Calculated properties

formula & space group & system & method & remark & result \\
\hline
free-standing ZrO2 slab (parent phase: polar orthorhombic Pca21, orientation: (110), cation layers: 8) & - & bulk P along [001], H2O surface density of 5 per 37 Å² on each of the two faces & LDA on r²SCAN+rVV10 geometries & the same calculation in r2SCAN+rVV10 missed its lab check & γ_surf (mean of both faces, relative to the crystal and free H2O at 0 K) -1.6 J/m2; reaction energy per H2O taken up by the bare film (negative if exothermic) -1.534 eV \\
reaction N2* → 2 N* on N-terminated ε-TaN(10-11) & - & - & rev-vdW-DF2 & this method missed its lab check & forward activation barrier from the adsorbed reactant 1.01 eV; ETS − E(gas-phase reactant) -0.79 eV \\
the reaction SiH3N(CH3)2* → SiH2N(CH3)2* + H* on Co/Si-terminated CoSi(100) & - & - & harmonic transition-state theory on r²SCAN+rVV10//rev-vdW-DF2 & the same calculation in rev-vdW-DF2 missed its lab check on barriers; it probably has a faster way to split; the slab's lower magnetic state isn't used & log10 of the forward rate constant in s⁻¹ at 200 °C 12.6; log10 of the forward rate constant in s⁻¹ at 300 °C 12.7; log10 of the forward rate constant in s⁻¹ at 400 °C 12.8; log10(k_rev/s⁻¹) at 300 °C, per site at unit coverages 9.7; log10 of the fraction of gas-phase collisions with the surface that lead to reaction at 300 °C 0.0 \\
wurtzite GaN with In on 16.7% of the cation sites & - & (0001) film at -3% biaxial strain, one quasi-random Ga40In8N48 cell & DFT-LDA & not checked against measurements & low-frequency dielectric constant for E ⊥ c, clamped cell 9.62; static dielectric constant along c at fixed strain 10.99 \\
bare RuAl(110) & - & surface Al atom (bonded to 6 Ru and 3 Al, and to O of the adsorbate; level with the adsorbate-free surface's top heavy atom; one of 2 alike) beside intact adsorbed acetone, coverage 1.00 per nm² & RPBE ΔSCF on r²SCAN+rVV10 geometries & its lab check passed, but had no case like this & aluminum 2p3/2 core-electron binding energy shift (ΔCEBE) from the same level in the substrate 0.62 eV \\
Si & Fd-3m & interstitial Cr at the 90° Shockley partial, Burgers vector 1/6⟨112⟩, line along ⟨110⟩, glide plane (111), core structure: glide set, with the double-period reconstruction, one defect per 15.4 Å of line & r2SCAN meta-GGA & - & distance between chromium and its closest atom in the bulk, charge +1 2.47 Å; Löwdin atomic charge on Cr in the bulk (q = +1) 0.72 e; Hirshfeld-projected atomic moment of chromium in the bulk for defect charge +1 3.52 μ_B \\
cubic Al3Sc & Pm-3m & P_i center, p(P2) = 1 bar, compound formation neglected & r2SCAN meta-GGA & not checked against measurements & common logarithm of the equilibrium P-to-host atom ratio in solid solution at 100 °C -17.2; common logarithm of the equilibrium P-to-host atom ratio in solid solution at 400 °C -11.5; common logarithm of the equilibrium P-to-host atom ratio in solid solution at 800 °C -8.8 \\
H_i in the Mo(110)/a-SiO2/Mo(110) stack with 1.8 excess O per nm² & - & 7.1 Å from the electrode's outer plane at interface 1, in the amorphous SiO2, 8.9×10¹³ per cm² & r2SCAN meta-GGA & one site in one model; another charge is nearly as low & charge state of the defect when the electrode sets the Fermi level 0.00 e; electron transfer to the electrode from the defect (QTAIM/Bader), number of electrons -0.02; atoms-in-molecules (AIM) net charge on the hydrogen atom 0.64 e; shortest interatomic distance from the H atom to a bonded neighbor, O 0.970 Å \\
O2 on Se's site in free-standing monolayer 1T-PtSe2 & - & - & HSE06 hybrid DFT & such sites, shapes and spins missed their lab check & total magnetic moment (spin only) in charge state 0 0.0 μ_B; total magnetic moment (spin only) in charge state -1 1 μ_B \\
bare NiSi (010) substrate (Pnma axes, b < a, c) & - & C atom (in C2H5; bonded to 2 H and C, and to Si of the surface) of reacted AlEt3 (split into C4H10Al (on Ni) and C2H5 (on Si)), coverage = 0.89/nm2 & PBEsol ΔSCF on r²SCAN+rVV10 geometries & its lab check passed, but had no case like this; the thin slab distorts; the surface is metastable, as it has a lower form; other products may be lower & C 1s core-level binding energy (CLBE, Fermi-level reference, aligned to one measured peak) 283.91 eV \\
Ni5Al3 & Cmmm & Ni-Al divacancy, with the a axis shorter than b & PBEsol + transition-state theory with r²SCAN vibrations & the same calculation in r2SCAN missed its lab check on diffusion in compounds; a lower path may exist & log₁₀ of the defect's own diffusivity parallel to c (cm²/s, not multiplied by defect concentration) at 300 °C -12.5 \\
dehydrated a-SiO2 (1.4 free OH nm⁻², strained and exposed Si) & - & reaction SiCl4 → SiCl3* + Cl* (opening one of the surface's Si-O bonds), 1.45 nm² of surface per supercell & ωB97M-V//r²SCAN+rVV10 & r2SCAN+rVV10 missed its lab check on barriers; one patch of a glass that a learned potential made; the slab has a lower form & activation barrier relative to the adsorbed state 0.70 eV; apparent activation energy relative to the separated reactants 0.08 eV \\
originally adsorbate-free amorphous HfO2 following oxygen-to-bromine exchange (0.8 O removed per nm², 2 Br added per O removed) & - & periodic surface cell, 1.20 nm² in area & RPBE//r²SCAN+rVV10 & one patch of a glass that a learned potential made & vacuum level shift relative to the unmodified surface, referenced to the electrostatic potential deep in the slab 0.52 eV \\
two-atom system of uncharged Mg and Xe in free space & - & state: lowest found, energy reference: free atoms & scalar-relativistic LDA & not checked against measurements & potential energy of interaction with the atoms 3 Å apart 0.208 eV; potential energy of interaction with the atoms 3.25 Å apart 0.056 eV; potential energy of interaction with the atoms 3.5 Å apart -0.018 eV; potential energy of interaction with the atoms 3.75 Å apart -0.047 eV; potential energy of interaction with the atoms 4 Å apart -0.054 eV \\
O vacancy with added N near the interface of orthorhombic Hf0.5Zr0.5O2(100) on amorphous SiO2 & - & orthorhombic Hf0.5Zr0.5O2 side, distance to interface 1 = 0.7 Å & TASK & one site in one model; shallow levels aren't counted; includes a wider rearrangement of the stack; its depth differs with its charge & lowest-formation-energy charge state at the VBM of orthorhombic Hf0.5Zr0.5O2 4 e; stable charge q for EF at the CBM of orthorhombic Hf0.5Zr0.5O2 -1 e \\
AlMe3 adsorbed on fluorinated α-Al2O3(0001), with 5.1 terminal F and 5.1 bridging F per nm² & - & coverage 0.73 per nm², intact & RPBE-D3//r²SCAN+rVV10 & not checked against measurements; partly dissociated, with a bond stretched by over 18%; at best metastable, as a reacted form is lower in r2SCAN+rVV10 & energy of adsorption from one-half of an isolated hexamethyldialuminum molecule -0.96 eV \\